DFT results

trigonal Cu2Rh (#164), (0001) slab, 12.5 Å thick by OFR2 => D(E) averaged from about 0.2 eV below to about 0.2 eV above EF 0.915 states/eV per atom
tetragonal P3Pd2Pt2Sr2 (#119), (100) slab, 6.3 Å thick by GGA-PBEsol => D(E) averaged from about 0.2 eV below to about 0.2 eV above EF 0.526 states/eV per atom
La5NS4 (R-3m), (100) surface, 13.6 Å film by GGA-PBEsol => D(E) averaged from about 0.2 eV below to about 0.2 eV above EF 0.554 states/eV per atom
orthorhombic CaInNSr (#63) by r²SCAN+SOC => D(E) averaged from about 0.2 eV below to about 0.2 eV above EF 0.301 states/eV per atom
Ti4Pd4Zn (I4/mmm), (001) surface, 3.8 Å film by GGA-PBEsol => D(E) averaged from about 0.2 eV below to about 0.2 eV above EF 1.367 states/eV per atom
Ca3Mg2In3 (Immm), (100) surface, 11.7 Å film by GGA-PBEsol => D(E) averaged from about 0.2 eV below to about 0.2 eV above EF 0.611 states/eV per atom
orthorhombic Au2CsK2 (#36), (100) slab, 10.3 Å thick by EV93 => D(E) averaged from about 0.2 eV below to about 0.2 eV above EF 0.524 states/eV per atom
AuSnBi (F-43m), (110) surface, 7.2 Å film by vdW-DF-C09 => D(E) averaged from about 0.2 eV below to about 0.2 eV above EF 0.390 states/eV per atom
monoclinic Cu5Ni (#12), (100) slab, 7.5 Å thick by LDA => D(E) averaged from about 0.2 eV below to about 0.2 eV above EF 0.474 states/eV per atom
Cu2Al, (10-10) film, about 11 Å thick ({211} on the underlying cubic axes) by TASK => D(E) averaged from about 0.2 eV below to about 0.2 eV above EF 0.291 states/eV per atom
hexagonal PtSiZr (#186), (10-10) slab, 7.3 Å thick by HSE12s => D(E) averaged from about 0.2 eV below to about 0.2 eV above EF 0.504 states/eV per atom
tetragonal Nb3Si2 (#127), (100) slab, 13.4 Å thick by GGA-PBEsol => D(E) averaged from about 0.2 eV below to about 0.2 eV above EF 0.687 states/eV per atom
monoclinic S5Sc6Si (#12), (010) slab, 5.5 Å thick by GGA-PBEsol => D(E) averaged from about 0.2 eV below to about 0.2 eV above EF 0.384 states/eV per atom
LiUN2 (I41/amd), (001) surface, 8.3 Å film by LDA => D(E) averaged from about 0.2 eV below to about 0.2 eV above EF 1.274 states/eV per atom, degree of spin polarisation around EF 91.72 %, highest spin magnetic moment among all atomic sites 0.853 μ_B
SrCuMnGe2 (I-4m2), (100) surface, 8.4 Å film by GGA-PBEsol => D(E) averaged from about 0.2 eV below to about 0.2 eV above EF 0.613 states/eV per atom, degree of spin polarisation around EF 1.68 %, highest spin magnetic moment among all atomic sites 3.414 μ_B
tetragonal Al2MgZn2 (#139), (100) slab, 11.6 Å thick by GGA-PBEsol (remark: doubtful) => D(E) averaged from about 0.2 eV below to about 0.2 eV above EF 0.420 states/eV per atom
tetragonal GaMg4Sn (#123) by r²SCAN => D(E) averaged from about 0.2 eV below to about 0.2 eV above EF 0.349 states/eV per atom
orthorhombic Al2NiY (#65), (100) slab, 4.2 Å thick by r²SCAN => D(E) averaged from about 0.2 eV below to about 0.2 eV above EF 0.888 states/eV per atom
RhPd (P-3m1), (0001) surface, 8.9 Å film by GGA-PBEsol => D(E) averaged from about 0.2 eV below to about 0.2 eV above EF 1.665 states/eV per atom
hexagonal C2PSiZr4 (#187) by HSE => D(E) averaged from about 0.2 eV below to about 0.2 eV above EF 0.278 states/eV per atom
tetragonal FeHf4 (#87), (100) slab, 3.8 Å thick by r²SCAN => D(E) averaged from about 0.2 eV below to about 0.2 eV above EF 0.787 states/eV per atom, degree of spin polarisation around EF -31.52 %, highest spin magnetic moment among all atomic sites 2.788 μ_B
SrCo2Ga2 (P4/nmm), (100) surface, 4.2 Å film by HSE => D(E) averaged from about 0.2 eV below to about 0.2 eV above EF 0.195 states/eV per atom, degree of spin polarisation around EF 27.89 %, highest spin magnetic moment among all atomic sites 1.965 μ_B
Ga2SbS4 (I4/m), (100) surface, 14.4 Å film by rMS-RPBEl => D(E) averaged from about 0.2 eV below to about 0.2 eV above EF 0.670 states/eV per atom
BaPdSn3, slab cut parallel to the (100) plane, around 10 angstroms thick, outermost palladium swapped out for nickel by SG4 (remark: doubtful) => D(E) averaged from about 0.2 eV below to about 0.2 eV above EF 0.538 states/eV per atom
Ta2NbP, (010) film, about 14 Å thick (on the ordered crystal's own axes), with Zr for the outermost Nb by HSE => D(E) averaged from about 0.2 eV below to about 0.2 eV above EF 0.507 states/eV per atom
orthorhombic ordered Ni2Ge0.5Si0.5 (#31), (100) slab, 3.7 Å thick by GGA-PBEsol => D(E) averaged from about 0.2 eV below to about 0.2 eV above EF 0.981 states/eV per atom
AlLa3Zn2, slab cut parallel to the (110) plane, around 13 angstroms thick, outermost aluminum swapped out for indium by optB88-vdW => D(E) averaged from about 0.2 eV below to about 0.2 eV above EF 0.853 states/eV per atom
NbW2Mo (Fm-3m), (110) surface, 6.7 Å film by r²SCAN => D(E) averaged from about 0.2 eV below to about 0.2 eV above EF 1.025 states/eV per atom
monoclinic Hf2N3Y2 (#12), (001) slab, 5.5 Å thick by LDA => D(E) averaged from about 0.2 eV below to about 0.2 eV above EF 0.887 states/eV per atom
NbTi, slab cut parallel to the (110) plane, around 10 angstroms thick, outermost niobium swapped out for gallium by LDA => D(E) averaged from about 0.2 eV below to about 0.2 eV above EF 1.223 states/eV per atom
monoclinic Al2Co2Ni3 (#12) by GGA-PBEsol => D(E) averaged from about 0.2 eV below to about 0.2 eV above EF 0.899 states/eV per atom, degree of spin polarisation around EF -39.23 %, polycrystalline shear modulus in the Voigt-Reuss-Hill approximation 76.42 GPa, Hill-averaged Young's modulus 202.4 GPa, highest spin magnetic moment among all atomic sites 1.325 μ_B, VRH Poisson's ratio 0.325
monoclinic Mo2Pd6Pt (#12) by GGA-PBEsol => D(E) averaged from about 0.2 eV below to about 0.2 eV above EF 0.951 states/eV per atom